Simulation summary

At the PET-OMAD-S (machine-learned potential) level, Ge2HfN4 [#6] (+4.5% biaxial strain in the (010) plane, other dimensions held) shows a strain energy Es of 57.76 meV/atom and an average of the two in-plane principal stresses (tension taken as positive) of 13.99 GPa.
At the GFN1-xTB (tight binding) level, TiMoS4 (titanium molybdenum sulfide) [#187] (+1.5% biaxial strain in the (0001) plane) (remark: doubtful: it relaxed to a cell whose proportions differ from the given one's by over 8%) shows a strain energy Es of 4.747 meV/atom and an average of the two in-plane principal stresses (tension taken as positive) of 2.556 GPa.
At the GGA-PBE level, ordered Cd0.5Zn0.5S [#115] (+0.5% biaxial strain in the (110) plane) shows a strain energy Es of 0.146 meV/atom and an average of the two in-plane principal stresses (tension taken as positive) of 0.324 GPa.
According to LDA, SnBi4Te7 (tin bismuth telluride) [#164] (+1.5% biaxial strain in the (0001) plane, other dimensions held) has a strain energy Es of 4.638 meV/atom and an average of the two in-plane principal stresses (tension taken as positive) of 1.463 GPa.
At the PBE+D3(BJ) level, CdSn5O6 [Cm] (+0.75% uniaxial strain along [100]) shows a strain energy Es of 0.196 meV/atom and an applied uniaxial stress (σ > 0 for tension) of 0.577 GPa.
At the PET-MAD-S 1.6+D3(BJ) (machine-learned potential) level, rock-salt ZnO (+0.5% biaxial strain in the (001) plane) shows a strain energy Es of 0.359 meV/atom and an average of the two in-plane principal stresses (tension taken as positive) of 1.192 GPa.
At the SevenNet-0 (machine-learned potential) level, Co4Hf4Si7 (cobalt hafnium silicide) [#139] (+3% biaxial strain in the (001) plane, other dimensions held) shows a strain energy Es of 32.27 meV/atom and an average of the two in-plane principal stresses (tension taken as positive) of 11.43 GPa.
At the MACE-MPA-0 (machine-learned potential) level, hexagonal Pt2Si (+3% uniaxial strain along [1-100]) shows a strain energy Es of 1.003 meV/atom and an applied uniaxial stress (σ > 0 for tension) of 1.232 GPa.
According to LDA, TiSnS4 (titanium tin sulfide) [#164] (-0.8% biaxial strain in the (0001) plane) has a strain energy Es of 1.430 meV/atom and an average of the two in-plane principal stresses (tension taken as positive) of -1.504 GPa.
According to PET-OMat-S (machine-learned potential), ordered Ta0.5Nb0.5Co2 [#216] (-2.4% uniaxial strain along [001]) has a strain energy Es of 5.953 meV/atom and an applied uniaxial stress (σ > 0 for tension) of -6.271 GPa.
At the PBE+D3(BJ) level, ordered Bi2SbTe2.5Se0.5 [#156] (+3% biaxial strain in the (0001) plane, other dimensions held) shows a strain energy Es of 17.35 meV/atom and an average of the two in-plane principal stresses (tension taken as positive) of 2.707 GPa.
At the PET-OMAD-S (machine-learned potential) level, ordered Cs3Cd0.5Zn0.5Br5 [#121] (+3% biaxial strain in the (001) plane) shows a strain energy Es of 2.580 meV/atom and an average of the two in-plane principal stresses (tension taken as positive) of 0.336 GPa.
According to PET-OMAD-S (machine-learned potential), ordered Mg0.375Zn0.625S [#6] (+2% biaxial strain in the (100) plane) has a strain energy Es of 5.538 meV/atom and an average of the two in-plane principal stresses (tension taken as positive) of 2.166 GPa.
At the PET-MAD-S 1.6+D3(BJ) (machine-learned potential) level, alpha-cristobalite SiO2 [#92] (+2.4% biaxial strain in the (001) plane) shows a strain energy Es of 2.964 meV/atom and an average of the two in-plane principal stresses (tension taken as positive) of 1.370 GPa.
At the MACE-MPA-0+D3(BJ) (machine-learned potential) level, HfSeTe [#10] (-2.4% uniaxial strain along [100]) shows a strain energy Es of 1.990 meV/atom and an applied uniaxial stress (σ > 0 for tension) of -1.048 GPa.
At the MACE-MPA-0+D3(BJ) (machine-learned potential) level, PtHfS2Se2 [#156] (-1% uniaxial strain along [1-100]) shows a strain energy Es of 0.734 meV/atom and an applied uniaxial stress (σ > 0 for tension) of -1.102 GPa.
According to SevenNet-0 (machine-learned potential), KB2C6 [#38] (+1% uniaxial strain along [010]) has a strain energy Es of 1.349 meV/atom and an applied uniaxial stress (σ > 0 for tension) of 3.103 GPa.
At the MACE-MPA-0 (machine-learned potential) level, IrPd3Si4 [Pm] (+1.5% uniaxial strain along [001]) shows a strain energy Es of 1.322 meV/atom and an applied uniaxial stress (σ > 0 for tension) of 1.907 GPa.
According to SevenNet-0+D3(BJ) (machine-learned potential), ordered In2S1.5Se1.5 [#10] (+1.5% biaxial strain in the (001) plane) has a strain energy Es of 3.309 meV/atom and an average of the two in-plane principal stresses (tension taken as positive) of 1.454 GPa.
According to PET-OMAD-S (machine-learned potential), NaLiS2 [P63/mmc] (-0.8% uniaxial strain along [1-100]) has a strain energy Es of 0.165 meV/atom and an applied uniaxial stress (σ > 0 for tension) of -0.349 GPa.
According to spline MEAM (force field), hexagonal diamond Si [P63/mmc] (-0.5% biaxial strain in the (10-10) plane) has a strain energy Es of 0.654 meV/atom and an average of the two in-plane principal stresses (tension taken as positive) of -1.039 GPa.
According to GGA-PBEsol, the Cd-Ga compound Cd5Ga3 [#47] (+3% biaxial strain in the (010) plane) (remark: doubtful) has a strain energy Es of 8.392 meV/atom.
At the GGA-PBE level, ordered CuAl0.25Ga0.75O2 [#164] (+2.4% biaxial strain in the (0001) plane, other dimensions held) shows a strain energy Es of 11.09 meV/atom and an average of the two in-plane principal stresses (tension taken as positive) of 6.666 GPa.
At the r²SCAN level, Ba2PbSn3O9 [P4/mmm] (+1% uniaxial strain along [100]) shows a strain energy Es of 0.932 meV/atom and an applied uniaxial stress (σ > 0 for tension) of 2.372 GPa.